Simulation summary

Au on Si's site in diamond cubic Si in Fd-3m (charge 0, spin 1/2, about C1 symmetry, nucleus: Si with 3 Si at 2.33 to 2.36 Å and 1 Au at 2.44 Å, with the most spin) was studied in PBEsol on HSE06 geometries (remark: not the lowest state that a search found; the ground state is unsure; the isotropic part lacks core polarization), where its ²⁹Si isotropic hf coupling (Axx + Ayy + Azz)/3 equals -68.6 MHz and its axial spin-dipolar term b of the ²⁹Si A-tensor (A∥ = a_iso + 2b) equals -19.5 MHz. Within DD-PBE0 on HSE06 geometries, the B_C-B_C complex in 4H-CSi (4H polytype, charge -1, spin 1/2, on the quasi-cubic site of C and the quasi-cubic site of C, about Cs symmetry, nucleus: Si with 2 C at 1.87 to 1.88 Å and 2 B at 1.96 Å, 1.96 Å from the atom with the most spin) (remark: the isotropic part lacks core polarization) is found to have a ²⁹Si isotropic hf coupling (Axx + Ayy + Azz)/3 of 23.3 MHz and an axial spin-dipolar term b of the ²⁹Si A-tensor (A∥ = a_iso + 2b) of -23.8 MHz. Within PBEsol on HSE06 geometries, P_Si in beta-N4Si3 (charge -2, spin 1/2, about C1 symmetry, nucleus: Si with 4 N at 1.72 to 1.75 Å, 2.59 Å from the atom with the most spin) (remark: this charge is never the stable one; the isotropic part lacks core polarization) is found to have a ²⁹Si isotropic hf coupling (Axx + Ayy + Azz)/3 of -15.9 MHz and an axial spin-dipolar term b of the ²⁹Si A-tensor (A∥ = a_iso + 2b) of -2.50 MHz.